{"formula": "K2Au2SeS3", "sg": "No. 38", "xc": "r2SCAN", "density [g/cm³]": 5.243, "mean distance to the nearest neighbour [Å]": 2.622, "lattice constant a [Å]": 3.557, "lattice constant b [Å]": 10.78, "lattice constant c [Å]": 10.69, "mean distance from Se to its 2 nearest neighbours [Å]": 2.466}
{"formula": "HfSn2S2Se4", "sg": "No. 156", "xc": "r²SCAN+rVV10", "density [g/cm³]": 5.913, "mean distance to the nearest neighbour [Å]": 2.651, "lattice constant a [Å]": 3.747, "lattice constant c [Å]": 18.38, "mean distance from the Hf site to its 6 nearest neighbours [Å]": 2.668}
{"formula": "In7NAs6", "sg": "No. 160", "xc": "r2SCAN", "density [g/cm³]": 5.660, "mean distance to the nearest neighbour [Å]": 2.538, "lattice constant a [Å]": 4.218, "lattice constant c [Å]": 72.38, "mean distance from the As site to its 4 nearest neighbours [Å]": 2.618}
{"formula": "RbLiS", "sg": "No. 216", "xc": "PBEsol", "density [g/cm³]": 2.397, "mean distance to the nearest neighbour [Å]": 3.037, "lattice constant a [Å]": 7.013, "mean distance from the Li site to its 4 nearest neighbours [Å]": 3.037}
{"formula": "LiBeAs", "sg": "No. 187", "xc": "r2SCAN", "density [g/cm³]": 3.530, "mean distance to the nearest neighbour [Å]": 2.454, "lattice constant a [Å]": 3.971, "lattice constant c [Å]": 3.131, "mean distance from the Be site to its 12 nearest neighbours [Å]": 2.776, "measured": "LiBeAs (ZrSiS type, P4/nmm): density 3.41 g/cm³ (single crystal)"}
{"formula": "LiNaO", "sg": "P4/nmm", "xc": "HSE06", "density [g/cm³]": 2.065, "mean distance to the nearest neighbour [Å]": 1.929, "lattice constant a [Å]": 3.699, "lattice constant c [Å]": 5.397, "mean distance from the Li site to its first shell of neighbours [Å]": 1.753}
{"formula": "Ca2Fe2OS2F2", "sg": "No. 139", "xc": "r2SCAN", "density [g/cm³]": 3.854, "mean distance to the nearest neighbour [Å]": 2.276, "lattice constant a [Å]": 3.928, "lattice constant c [Å]": 17.32, "mean distance from the Ca site to its 4 nearest neighbours [Å]": 2.344}
{"formula": "BaAu2P4", "sg": "I4/mmm", "xc": "r2SCAN", "density [g/cm³]": 7.153, "mean distance to the nearest neighbour [Å]": 2.501, "lattice constant a [Å]": 6.493, "lattice constant c [Å]": 7.215, "mean distance from the Au site to its 4 nearest neighbours [Å]": 2.455}
{"formula": "ZnCdP4", "sg": "No. 7", "xc": "r2SCAN", "density [g/cm³]": 3.895, "mean distance to the nearest neighbour [Å]": 2.266, "lattice constant a [Å]": 5.112, "lattice constant b [Å]": 5.263, "lattice constant c [Å]": 9.564, "β of the conventional cell [°]": 91.30}
{"formula": "ZnCdTe2", "sg": "Cm", "xc": "HSE06", "density [g/cm³]": 5.612, "mean distance to the nearest neighbour [Å]": 2.707, "lattice constant a [Å]": 14.87, "lattice constant b [Å]": 4.478, "lattice constant c [Å]": 7.808, "β of the conventional cell [°]": 99.79}
{"formula": "SrGaSn3", "sg": "No. 107", "xc": "PBEsol", "density [g/cm³]": 6.112, "mean distance to the nearest neighbour [Å]": 2.879, "lattice constant a [Å]": 5.300, "lattice constant c [Å]": 9.934, "mean distance from the Ga site to its 5 nearest neighbours [Å]": 2.781}
{"formula": "Nb3VSe10", "sg": "P1", "xc": "PBEsol", "density [g/cm³]": 6.027, "mean distance to the nearest neighbour [Å]": 2.434, "lattice constant a [Å]": 6.389, "lattice constant b [Å]": 6.498, "lattice constant c [Å]": 8.277, "mean distance from Nb to its 6 nearest neighbours [Å]": 2.556}
{"formula": "MgSiP2", "sg": "No. 8", "xc": "r2SCAN", "density [g/cm³]": 2.265, "mean distance to the nearest neighbour [Å]": 2.289, "lattice constant a [Å]": 12.71, "lattice constant b [Å]": 3.780, "lattice constant c [Å]": 7.042, "β of the conventional cell [°]": 97.80, "measured": "MgSiP2 (chalcopyrite, I-42d): density 2.3 g/cm³ (298 K, X-ray)"}
{"formula": "Ta3Ga2B2", "sg": "No. 71", "xc": "r2SCAN", "density [g/cm³]": 12.73, "mean distance to the nearest neighbour [Å]": 2.210, "lattice constant a [Å]": 3.468, "lattice constant b [Å]": 3.542, "lattice constant c [Å]": 14.96, "mean distance from B to its 2 nearest neighbours [Å]": 1.923}
{"formula": "ZrNbAl2Ga2", "sg": "No. 44", "xc": "r2SCAN", "density [g/cm³]": 6.418, "mean distance to the nearest neighbour [Å]": 2.722, "lattice constant a [Å]": 5.162, "lattice constant b [Å]": 5.191, "lattice constant c [Å]": 7.291, "mean distance from Al to its 6 nearest neighbours [Å]": 2.587}
{"formula": "HfSnO4", "sg": "I41/amd", "xc": "r2SCAN", "density [g/cm³]": 7.698, "mean distance to the nearest neighbour [Å]": 1.961, "lattice constant a [Å]": 6.759, "lattice constant c [Å]": 6.822, "mean distance from Sn to its 4 nearest neighbours [Å]": 1.933}